Computed values

Crystal; Symmetry; System; measured; Theory; Remark; Result
ordered MoS1.5Te0.5; Imm2, No. 44; +0.8% uniaxial strain along [100]; -; PET-MAD-S 1.6+D3(BJ) (machine-learned potential); -; "energy relative to the unstrained structure 0.665 meV/atom; uniaxial normal stress (compression negative) 1.325 GPa"
AlY3N4; Cmmm, No. 65; Immm order with 42% unlike pairs; -; PBEsol; -; formation energy per atom -1.54 eV/atom
Ti2SrCaO6; P4/mmm, No. 123; -; -; SevenNet-l3i5 (machine-learned potential); -; volume 12.0 A^3/atom
ScTaVCo; P4mm; on the lattice of ScTaMnCo; -; PBEsol; -; magnetization M 0.24 μ_B/atom
SnZnSSe; P4/mmm; -; -; r2SCAN; -; volume 21.6 A^3/atom
ordered In0.75Ga0.25As; R3m, No. 160; +1.6% biaxial strain in the (0001) plane, other dimensions held; -; PBEsol; -; "energy relative to the unstrained structure 5.702 meV/atom; average of the two in-plane principal stresses (tension taken as positive) 2.052 GPa"
Cu7MnSb4; Amm2, No. 38; -1% uniaxial strain along [001]; -; PBE; -; "lattice parameter a 4.049 Å; b 8.083 Å; lattice parameter c 12.30 Å; D_calc 8.144 g/cc; average nearest-neighbour interatomic distance 2.619 Å; minimum distance from Mn to its nearest neighbors 2.600 Å"
α-rhombohedral boron; -; +3.6% shear strain between [1-100] and [0001]; unstrained B (β-rhombohedral, R-3m): hole mass 1.8 m_e; PBE; -; direction-averaged hole mass mh (harmonic mean) 0.281 m_0
Co12DyB6; R-3m, No. 166; -; -; PBE; -; formation energy per atom -0.35 eV/atom
LuNaO2; I41/amd, No. 141; +2.25% biaxial strain in the (001) plane; -; PBE; doubtful; static εr 29.5
Ni3CoFe4; I4/mmm, No. 139; +1.5% uniaxial strain along [001]; -; PBEsol; -; "lattice parameter a 4.930 Å; lattice parameter c 7.082 Å; D_calc 8.845 g/cc; average nearest-neighbour interatomic distance 2.465 Å; minimum distance from Ni to its nearest neighbors 2.465 Å; longest Ni bond length in the first coordination shell 2.484 Å"
nickel oxide; R-3m, No. 166; +1.2% biaxial strain in the (11-20) plane; -; rigid-ion Morse (force field); -; "energy relative to the unstrained structure 3.116 meV/atom; average of the two in-plane principal stresses (tension taken as positive) 4.448 GPa"
Cs2MoNaF6; Fm-3m; +1.2% biaxial strain in the (111) plane; -; PBE; -; magnetization M 0.30 μ_B/atom
Nb2TaN3; R32, No. 155; -3% biaxial strain in the (0001) plane; -; PBEsol; -; "energy relative to the unstrained structure 51.19 meV/atom; average of the two in-plane principal stresses (tension taken as positive) -26.66 GPa"
TiSiS4; P-4m2; -; -; PBE+D3(BJ); without LO-TO splitting; highest Γ-point phonon frequency 609 1/cm
ZnNiMg; Imma, No. 74; at 9 GPa; -; PBE; -; electronic density of states near the Fermi level (within about 0.2 eV) 0.415 states/eV per atom
NbSn2; Fddd; -1.2% uniaxial strain along [001]; -; vdW-DF2; -; electronic density of states near the Fermi level (within about 0.4 eV) 0.523 states/eV per atom
Co3Fe13; P4/mmm, No. 123; -; -; PW91; doubtful: it includes the strain energy of another functional's geometry; formation energy per atom -0.03 eV/atom
FeBi2ScO6; R3, No. 146; +2.25% biaxial strain in the (0001) plane; -; HSE06; not the ground state; highest spin moment of any atom 3.995 μB
RuCoAl2; P4/mmm; -2.4% biaxial strain in the (001) plane, other dimensions held; -; SevenNet-l3i5 (machine-learned potential); without LO-TO splitting; highest Γ-point phonon frequency 366 1/cm
Ga3Ni2Ge; Fd-3m, No. 227; -; -; PBE; -; lattice parameter a 11.24 Å
ThRb2F6; P-62m, No. 189; -; -; SevenNet-0 (machine-learned potential); -; "VRH shear modulus G 17.12 GPa; Hill Young's modulus EH 45.14 GPa; C11 61.75 GPa; C12 32.34 GPa; C13 20.54 GPa; C33 107.1 GPa"
B3Al2NP4; Cm, No. 8; -; -; PET-OMAD-S (machine-learned potential); -; incompressibility 99 GPa
Co2Pt2GeSi3; Pm, No. 6; -; -; PET-OMat-S (machine-learned potential); -; frequency of the lowest Γ-point optical mode (negative values denote imaginary frequencies) 84.95 1/cm
bcc titanium; -; -; band gap 0 eV (β (bcc), metallic, no gap); optB88-vdW; -; calculated bandgap 0.00 eV
Li3Ge; Fm-3m, No. 225; -; -; PBEsol; doubtful; volume 14.6 A^3/atom
Zn4SeTe3; P3m1; -; -; PBEsol; -; me* 0.10 m_0
Ti7NiSi8; Pm; -; -; PBEsol; -; formation energy per atom -0.72 eV/atom
Cs2LiLuCl6; R-3m; -1.2% uniaxial strain along [11-20]; -; LDA; -; "lattice parameter c 35.50 Å; D_calc 4.260 g/cc; average nearest-neighbour interatomic distance 2.680 Å; minimum distance from Cl to its nearest neighbors 2.409 Å; longest Cl bond length in the first coordination shell 2.608 Å; average transverse strain 0.261 %"
PbRbI2Br; P4/mmm, No. 123; at 1 GPa; -; SCAN; -; direction-averaged hole mass mh (harmonic mean) 0.121 m_0
NbTi2HfN4; P4mm, No. 99; -; -; LAK; -; electronic density of states near the Fermi level (within about 0.2 eV) 0.383 states/eV per atom
ordered PbS0.2Te0.8; I4/mmm, No. 139; at 3 GPa; -; PET-MAD-S 1.6 (machine-learned potential); -; volume 31.4 A^3/atom